Calculated properties

[DFT (r2SCAN)] Ti2W2Mn (I4/mmm): spin wave stiffness D = 951 meV Å², exchange stiffness = 8.9 pJ/m
[HSE06+SOC] Bi2ZnF8 (C2/m, no. 12), positive charge carriers (holes): maximum S²σ/τ at room temperature = 14 ×10¹⁰ W/(m K² s), maximum S²σ/τ at 600 K = 25 ×10¹⁰ W/(m K² s), maximum S²σ/τ at 900 K = 33 ×10¹⁰ W/(m K² s)
[DFT (r2SCAN)] Pt3In2Ge (Cmcm): light transmittance τ_v of a 10 nm layer = 29 %
[r2SCAN+SOC] Ge3Si13 (P1) (remark: The undoped crystal's own electrons and holes change the coefficient by 10 μV/K or more up to 10¹⁹ per cm³ at 900 K, and the second set's often at heavier doping and lower temperature too. Those values hang on the gap, and on giving electrons and holes the same relaxation time. r2SCAN usually makes a gap too narrow. HSE06 gives these bands a gap of 1.06 eV): thermoelectric power of the undoped crystal at 900 K = -4 μV/K
[DFT (r2SCAN)] SrHfZrIr2 (I-4m2, no. 119), 193Ir Mössbauer spectrum: iridium quadrupole splitting Δ = -4.49 mm/s, V_zz(Ir) = -29.1 ×10²¹ V/m², (V_xx − V_yy)/V_zz at the Ir site = 0.09
[r2SCAN+rVV10] I4_1/amd Sn (110)/Pnma LaYO3 (001) stack (remark: this method failed a lab check: work of separation): interface separation energy = 0.98 J/m^2
[r2SCAN+rVV10 shifted to the HSE06 gap] C17H16ClN3O2 (P-1): Abbe no. = 4.9
[HSE06+SOC] SiAs4Te7 (P-3m1, no. 164): intrinsic a-axis conductivity per unit relaxation time (σ_a/τ) at room temperature = 0.16 ×10¹⁸ per Ω m s, intrinsic a-axis conductivity per unit relaxation time (σ_a/τ) at T = 600 K = 2.6 ×10¹⁸ per Ω m s, intrinsic a-axis conductivity per unit relaxation time (σ_a/τ) at T = 900 K = 8.0 ×10¹⁸ per Ω m s, σ_c/τ (undoped, 300 K) = 0.058 ×10¹⁸ per Ω m s, σ_c/τ (undoped, 600 K) = 1.1 ×10¹⁸ per Ω m s, σ_c/τ (undoped, 900 K) = 3.4 ×10¹⁸ per Ω m s